Calculated properties

trigonal PdIr2O6 (#150)
functional: r2SCAN
energy above hull (E_hull): 65 meV/atom
cohesive energy per atom: 4.66 eV/atom
density: 10.34 g/cc
formation energy with SOC: -0.753 eV/atom

rhombohedral Pd2Te3 (#167)
functional: r2SCAN+rVV10
density of states at the Fermi level with spin-orbit coupling: 0.50 per eV per atom

orthorhombic Pd2ZnSi (#63)
functional: r2SCAN
elastic modulus c44: 63.6 GPa
elastic modulus c55: 52.4 GPa
elastic modulus c66: 26.1 GPa

Rh4IrZn (Pmmm)
functional: r2SCAN
Im ε_inter at ħω = 3 eV: 15
Im ε_inter at ħω = 5 eV: 4.8

monoclinic RbK2CeCl6 (#14)
functional: r2SCAN+U
cell volume per atom: 34.0 Å^3/atom

hexagonal Ti4AuGeC2 (#187)
functional: r2SCAN
electron occupation of the 4p subshell per germanium atom: 2.9
E_F-referenced center of mass of the occupied Ge 4p partial DOS: -3.17 eV
electron occupation of the 2p subshell per carbon atom: 3.4
E_F-referenced center of mass of the occupied C 2p partial DOS: -3.50 eV

K3Ce3PuO8 (R-3m)
functional: r2SCAN+U
cell volume per atom: 19.0 Å^3/atom

Mn5Si3 (I4mm)
functional: r2SCAN
remark: metallic, and in good metals electrons carry most of the heat
K/G: 1.39
longitudinal speed of sound: 6.15 km/s
sound velocity v_T (shear mode): 3.73 km/s
average acoustic velocity: 4.12 km/s
T_D: 536 K
minimal lattice thermal conductivity (k_min): 1.4 W/m·K